DFT results

[r2SCAN meta-GGA] Mg₃Ag₂Zn (space group P4/mmm, #123): interband part of Im ε(ω) at a photon energy of 0.5 eV = 49, interband part of Im ε(ω) at a photon energy of 0.75 eV = 26, interband part of Im ε(ω) at a photon energy of 1 eV = 33, interband part of Im ε(ω) at a photon energy of 1.25 eV = 31, interband part of Im ε(ω) at a photon energy of 1.5 eV = 30, interband part of Im ε(ω) at a photon energy of 2 eV = 17
[r2SCAN meta-GGA] L12 Pt₃Cu: interband part of Im ε(ω) at a photon energy of 0.5 eV = 102, interband part of Im ε(ω) at a photon energy of 0.75 eV = 100, interband part of Im ε(ω) at a photon energy of 1 eV = 62, interband part of Im ε(ω) at a photon energy of 1.25 eV = 34, interband part of Im ε(ω) at a photon energy of 1.5 eV = 26, interband part of Im ε(ω) at a photon energy of 2 eV = 23